HSE06@PBE run on thenardite (Na2SO4) in Fddd, (001) surface, 12.5 Å film finished: ionization energy = 8.4 eV
PBE run on HfSiN2O in Cm, monoclinic finished: calculated density = 5.721 g cm⁻³, average nearest-neighbor distance = 1.789 Å, cell parameter a = 5.535 Å, unit cell dimension b = 9.901 Å, cell parameter along the c axis = 5.385 Å, β (conventional cell) = 99.65 degrees
PBEsol run on ordered Sc0.5Al0.5N in R-3m, rhombohedral finished: volume = 10 Å³/atom
PBE+D4 run on cuprite Cu2O, nitrogen atom occupying an oxygen lattice site, 1 out of 8 finished: ΔE_sub = 2.4 eV
rVV10 run on Ga3AsSb2 in P3m1, trigonal, neutral arsenic-on-gallium antisite (next to 3 As and 1 Sb), supercell size: 24 atoms finished: density of states within about 0.4 eV of the Fermi energy = 0.117 states/eV per atom
MACE-MPA-0 (machine-learned potential) run on Si3GeC2O2S2 in P1 finished: incompressibility = 44 GPa
PW91 run on MoGe2 in Pnma, (001) surface, 17.1 Å film finished: calculated energy gap = 0.0 eV; vs experiment: bulk MoGe2 (phase not stated): band gap = 0 eV (metallic, no gap)
PBE+D3(BJ) run on HfZrSe6 in Pm, sheet, 1 layer (remark: doubtful) finished: ionization energy = 5.2 eV
PBE+D2 run on ordered Mg0.5Zn0.5SiN2 in Pc, monoclinic (remark: doubtful: it includes the strain energy of another functional's geometry) finished: heat of formation = -1.1 eV atom⁻¹
LDA run on MoNbN2 in P-6m2, hexagonal (remark: doubtful: it includes the strain energy of another functional's geometry) finished: heat of formation = -1.0 eV atom⁻¹
PBEsol run on ordered Hf0.5Zr0.5S2 (010) surface in P2_1/c, monoclinic, thickness t = 12.5 Å finished: surface energy = 0.5 J m⁻²
vdW-DF-cx run on magnesite (MgCO3), nitrogen atom occupying an oxygen lattice site, 1 out of 18 (remark: doubtful: it includes the strain energy of another functional's geometry) finished: ΔE_sub = 4.3 eV
LDA run on GeSb2Se2Te2 in R3m, rhombohedral finished: calculated energy gap = 0.2 eV
PBEsol run on beta-V2N in P-31m, trigonal finished: density of states within about 0.4 eV of the Fermi energy = 0.586 states/eV per atom
vdW-DF-C09 run on VNb2N3 in P-6m2, hexagonal, neutral missing nitrogen atom (next to 3 Nb and 3 V), supercell size: 24 atoms finished: density of states within about 0.4 eV of the Fermi energy = 0.401 states/eV per atom, degree of spin polarisation around E_F = 5.10 %, net spin magnetisation per cell = 0.477 Bohr magnetons, largest single-site spin moment (m_max) = 0.137 Bohr magnetons
PET-OMat-S (machine-learned potential) run on Ag2PAs2Br in Pmn21 finished: shear modulus (VRH average) = 8.08 GPa, Young's modulus (Voigt–Reuss–Hill average) = 22.58 GPa, Poisson's ratio (Voigt–Reuss–Hill average) = 0.397, longitudinal acoustic velocity (polycrystalline average) = 3.043 km s⁻¹, transverse elastic wave velocity in the polycrystal = 1.259 km s⁻¹, Debye characteristic temperature from elastic data = 143.4 K